Calculated properties

| formula | space group | theory | result |
|---|---|---|---|
| stibioclaudetite (AsO3Sb) | - | r2SCAN+rVV10 | bulk modulus 24 GPa |
| As2FeNb6 | #189 | DFT (r2SCAN) | shear modulus 83.9 GPa; Young's modulus 219 GPa; Poisson ratio 0.31; density 8.50 g/cm³; hydrostatic bulk modulus 189 GPa; universal anisotropy index 0.02 |
| RbCe2S4 | Pnma | r2SCAN+rVV10 | calculated band gap 0.00 eV |
| BrCaFeO2 | #12 | r2SCAN+U | hole mass (along b) 17 m_e |
| LiRaLaS3 | Pnma | r2SCAN+rVV10 | electrons per atom (filled shells, La 5d) 1.8; electrons per atom (filled shells, La 4f) 0.2; band centre from the valence band top (filled shells, La 4f) -0.68 eV; electrons per atom (filled shells, S 3p) 5.1; band centre from the valence band top (filled shells, S 3p) -1.12 eV |
| Pd4PtW | #10 | DFT (r2SCAN) | shear modulus 81.6 GPa; Young's modulus 218 GPa; Poisson ratio 0.34; density 14.8 g/cm³; hydrostatic bulk modulus 223 GPa; universal anisotropy index 1.0 |
| Pu(BF4)3 | P63/m | r2SCAN+U | nearest neighbours (B–F) 1.33 Å; nearest neighbours (Pu–F) 2.43 Å |
| C15H9NO3 | P21 | r2SCAN+rVV10 | electron mass (along b) 0.91 m_e; electron mass (at 4° from [10−1]) 4.4 m_e; electron mass (at 26° from [101]) 22 m_e |
| AsMn5 | #65 | DFT (r2SCAN) | bulk modulus 76 GPa |
| Cs2I6Li2Sn | #12 | r2SCAN+rVV10 | mean Bader charge (Cs) 0.85 e; mean Bader charge (Li) 0.89 e; mean Bader charge (Sn) 1.02 e; mean Bader charge (I) -0.75 e |
| CPtZr3 | #74 | DFT (r2SCAN) | colour CIELAB (L*) 73; colour CIELAB (a*) 0.00; colour CIELAB (b*) 4; colour CIELAB (C*) 4 |
| F6GdK2 | #189 | DFT (r2SCAN) | formation energy -3.28 eV/atom |
| CH4O2N2 | P212121 | r2SCAN+rVV10 shifted to the HSE06 gap | refractive index at long wavelengths 1.61; electronic permittivity 2.59; refractive index at 589 nm 1.62; birefringence at long wavelengths 0.068; birefringence at 589 nm 0.072; Abbe number 61 |
| AuBaInPd | #160 | DFT (r2SCAN) | colour CIELAB (L*) 78; colour CIELAB (a*) 6; colour CIELAB (b*) 10; colour CIELAB (C*) 12 |
| K3LiO6Se2 | #164 | DFT (r2SCAN) | nearest neighbours (Se–O) 1.69 Å; nearest neighbours (Li–O) 2.29 Å; nearest neighbours (K–O) 2.72 Å |
| Bi2Ca3O | #63 | r2SCAN+rVV10 | absorption of a small sphere in water (400 to 700 nm) 23 μm²/μm³; absorption of a small sphere in water (700 to 1350 nm) 11 μm²/μm³ |
| Tl4AtCl3 | Cmmm | r2SCAN+rVV10 | distance to the next valence band 0.22 eV |
| BaCaGa4 | #44 | DFT (r2SCAN) | nearest neighbours (Ga–Ga) 2.67 Å; nearest neighbours (Ca–Ga) 3.08 Å; nearest neighbours (Ba–Ga) 3.24 Å |
| CaGePd3 | #99 | DFT (r2SCAN) | electrons per atom (filled shells, Pd 4d) 9.4; band centre from the Fermi level (filled shells, Pd 4d) -3.14 eV; electrons per atom (filled shells, Ge 4s) 1.5; band centre from the Fermi level (filled shells, Ge 4s) -9.25 eV; electrons per atom (filled shells, Ge 4p) 2.9; band centre from the Fermi level (filled shells, Ge 4p) -3.60 eV |
| thallium triiodide | #166 | r2SCAN+rVV10 | distance to the next valence band 0.09 eV |
| CEr2Fe2Si2 | #12 | DFT (r2SCAN) | formation energy -0.64 eV/atom |
| CuHf4Ru3 | #47 | DFT (r2SCAN) | electrons per atom (filled shells, Hf 5d) 2.9; band centre from the Fermi level (filled shells, Hf 5d) -2.76 eV; electrons per atom (filled shells, Ru 4d) 7.4; band centre from the Fermi level (filled shells, Ru 4d) -2.75 eV; electrons per atom (filled shells, Cu 3d) 9.6; band centre from the Fermi level (filled shells, Cu 3d) -3.41 eV |
| Ca3Mn2O7 | Cmcm | r2SCAN+U | density 4.28 g/cm³ |
| yttrium oxyborate | #36 | DFT (r2SCAN) | hole mass (along c) 0.68 m_e; hole mass (along b) 5.3 m_e; hole mass (along a) 8.9 m_e |